{"compound": "Mn2WGe", "space_group": "I4/mmm, #139", "method": "r²SCAN", "lightness (L*)": 81, "a* coordinate in CIELAB color space": -1, "CIELAB b*": 5, "C* (CIELAB color)": 5}
{"compound": "Sr5ZnIn4", "space_group": "P4/mmm, #123", "method": "r²SCAN", "lightness (L*)": 81, "a* coordinate in CIELAB color space": 1, "CIELAB b*": 0.00, "C* (CIELAB color)": 1}
{"compound": "Ca3NiAl3Si2", "space_group": "P-62m, #189", "method": "r²SCAN", "lightness (L*)": 79, "a* coordinate in CIELAB color space": -1, "CIELAB b*": 8, "C* (CIELAB color)": 8}
{"compound": "GdCo3B2", "space_group": "P6/mmm, #191", "method": "r²SCAN", "lightness (L*)": 77, "a* coordinate in CIELAB color space": -1, "CIELAB b*": 7, "C* (CIELAB color)": 7}
{"compound": "Sr2NiCuSn4", "space_group": "Amm2, #38", "method": "r²SCAN", "lightness (L*)": 73, "a* coordinate in CIELAB color space": 0.00, "CIELAB b*": -3, "C* (CIELAB color)": 3}
{"compound": "Y2AuZn", "space_group": "P4/mmm, #123", "method": "r²SCAN", "lightness (L*)": 73, "a* coordinate in CIELAB color space": 3, "CIELAB b*": 4, "C* (CIELAB color)": 5}
{"compound": "Ba2Pd6GaSb", "space_group": "R-3m, #166", "method": "r²SCAN", "lightness (L*)": 76, "a* coordinate in CIELAB color space": -1, "CIELAB b*": 1, "C* (CIELAB color)": 1}
{"compound": "V3WRu2", "space_group": "Cmmm, #65", "method": "r²SCAN", "lightness (L*)": 83, "a* coordinate in CIELAB color space": -1, "CIELAB b*": -1, "C* (CIELAB color)": 1}
{"compound": "Cu3Ag", "space_group": "R-3m, #166", "method": "r²SCAN", "lightness (L*)": 87, "a* coordinate in CIELAB color space": 1, "CIELAB b*": 11, "C* (CIELAB color)": 11}
{"compound": "CrNi6Rh", "space_group": "P-6m2", "method": "r²SCAN", "lightness (L*)": 85, "a* coordinate in CIELAB color space": 0.00, "CIELAB b*": 6, "C* (CIELAB color)": 6}
{"compound": "Ba2AgAu4Si3", "space_group": "P-4m2", "method": "r²SCAN", "lightness (L*)": 80, "a* coordinate in CIELAB color space": -6, "CIELAB b*": 5, "C* (CIELAB color)": 8}
{"compound": "ZrVS4", "space_group": "C2/m", "method": "r2SCAN+rVV10", "lightness (L*)": 66, "a* coordinate in CIELAB color space": -3, "CIELAB b*": 5, "C* (CIELAB color)": 6}